Simulation summary

vdW-DF-cx predicts that neutral interstitial Sr (Srᵢ) in IrSr₅Ba₄ in I4/mmm (30-atom host supercell) has a DOS within ~0.4 eV of E_F of 0.923 states/eV per atom.
r2SCAN+SOC predicts that PtLa₄ in I4/m has a DOS within ~0.4 eV of E_F of 1.230 states/eV per atom.
r2SCAN meta-GGA predicts that a neutral vacant Cu site (Va_Cu) in Cu₂Ni₅Ti in I4/mmm (32-atom host supercell) has a DOS within ~0.4 eV of E_F of 0.893 states/eV per atom.
r2SCAN+SOC gives Sn at the Sb position (Sn_Sb) in LaBaSb in I4/mmm (1 in every 10 substituted) a DOS within ~0.4 eV of E_F of 0.999 states/eV per atom.
r2SCAN+D3(BJ)+SOC gives a neutral vacant La site (Va_La) in Ag₃Pt₂La in P6/mmm (36-atom host supercell) a DOS within ~0.4 eV of E_F of 0.340 states/eV per atom.
HISS+SOC gives WNb₂Si₂ in P4/mbm a DOS within ~0.4 eV of E_F of 0.416 states/eV per atom.
r2SCAN meta-GGA predicts that VFe2Pd6 in Fmmm (remark: doubtful) has a DOS within ~0.4 eV of E_F of 0.664 states/eV per atom, a degree of spin polarisation around E_F of -53.15 % and a max. atomic spin moment m_s of 3.385 Bohr magnetons.
WC predicts that cubic perovskite MoBaO₃ in Pm3̄m has a DOS within ~0.4 eV of E_F of 0.411 states/eV per atom.
vdW-DF2 predicts that Al₅Ag₄Ca₂ in Fmmm has a DOS within ~0.4 eV of E_F of 0.337 states/eV per atom.
DFT (PBEsol) predicts that a neutral vacant Co site (Va_Co) (next to 10 Co and 2 Ge) in Co₈Ge in I4/mmm (27-atom host supercell) has a DOS within ~0.4 eV of E_F of 1.123 states/eV per atom, a degree of spin polarisation around E_F of -51.06 %, a total magnetization of the cell of 33.11 Bohr magnetons and a max. atomic spin moment m_s of 1.607 Bohr magnetons.
DFT-LDA gives VRh6Ga in P4/mmm a DOS within ~0.4 eV of E_F of 0.925 states/eV per atom.
r2SCAN+SOC gives a neutral Hf-on-Ta antisite (Hf_Ta) in a sheet of TaHf₂Se₆ (36-atom host supercell) a DOS within ~0.4 eV of E_F of 0.328 states/eV per atom.
BEEF-vdW predicts that mu-phase Ni₆Ta₇ has a DOS within ~0.4 eV of E_F of 0.958 states/eV per atom.
DFT (PBEsol) gives Ag at the Rh position (Ag_Rh) in RhIrHfSc in F4̄3m (1 in every 8 substituted) a DOS within ~0.4 eV of E_F of 0.614 states/eV per atom.
r2SCAN meta-GGA gives In at the Sc position (In_Sc) (5-fold site) in Sc₂Te in I4/mmm (1 in every 20 substituted) a DOS within ~0.4 eV of E_F of 0.920 states/eV per atom.
DFT-LDA predicts that neutral interstitial Ni (Niᵢ) in Al₅NiPt₃ in P3m1 (36-atom host supercell) has a DOS within ~0.4 eV of E_F of 0.535 states/eV per atom.
DFT (PBEsol) predicts that a neutral Sc-on-Pd antisite (Sc_Pd) in AgPdSc₂ in Fm3̄m (32-atom host supercell) has a DOS within ~0.4 eV of E_F of 0.930 states/eV per atom.
PBEsol+SOC gives a neutral Cu vacancy in CrPt6Cu in Fm-3m (32-atom cell) a DOS within ~0.4 eV of E_F of 1.110 states/eV per atom, a max. atomic spin moment m_s of 2.510 Bohr magnetons and a largest orbital moment magnitude on any atom of 0.090 Bohr magnetons.
r2SCAN meta-GGA predicts that Ta₂CSe₂ in C2/m has a DOS within ~0.4 eV of E_F of 0.203 states/eV per atom.
HSE12 predicts that SnRh₆W in P4/mmm has a DOS within ~0.4 eV of E_F of 0.355 states/eV per atom.
r2SCAN meta-GGA predicts that Cr₃Hf₄C₂N₅ in R3m has a DOS within ~0.4 eV of E_F of 0.318 states/eV per atom, a degree of spin polarisation around E_F of 14.04 % and a max. atomic spin moment m_s of 2.403 Bohr magnetons.
HSE06 hybrid DFT gives a neutral Al-on-Pt antisite (Al_Pt) in AlPt₃Sc₂ in R3̄m (24-atom host supercell) a DOS within ~0.4 eV of E_F of 0.371 states/eV per atom.
DFT-LDA gives As substituting for P in Ag2PO4 in Fddd (1 in 6) a DOS within ~0.4 eV of E_F of 0.380 states/eV per atom.
r2SCAN meta-GGA gives Al₇Au₁₆Ge in Fmmm (close dopant pair) a DOS within ~0.4 eV of E_F of 0.237 states/eV per atom.
HISS predicts that Zn at the Cu position (Zn_Cu) (site 1 of 3) in Cu₃NiLa₂Si₄ in P4̄m2 (1 in every 9 substituted) has a DOS within ~0.4 eV of E_F of 0.254 states/eV per atom.
r2SCAN+D3(BJ) gives neutral interstitial Hf (Hfᵢ) in In₂Hf in P4/mmm (24-atom host supercell) a DOS within ~0.4 eV of E_F of 0.578 states/eV per atom.
DFT (PBEsol) predicts that Cd substituting for Ta in TaCr2 in Fd-3m (1 in 8) has a DOS within ~0.4 eV of E_F of 0.860 states/eV per atom.
HSE12 predicts that La₈P₃NS₃ in R3̄m has a DOS within ~0.4 eV of E_F of 0.495 states/eV per atom.
AM05 gives BiSnAu₃In₄ in P3m1 a DOS within ~0.4 eV of E_F of 0.371 states/eV per atom.
optPBE-vdW gives Ga₂MgCa in P4/mmm a DOS within ~0.4 eV of E_F of 0.341 states/eV per atom.
rev-vdW-DF2 predicts that B at the C position (B_C) (site 2 of 7) in Sn₂Si₆C₇Ge in Cm (1 in every 14 substituted) has a DOS within ~0.4 eV of E_F of 0.029 states/eV per atom.
vdW-DF2 predicts that Ta3Nb5C4N4 in Cm has a DOS within ~0.4 eV of E_F of 0.403 states/eV per atom.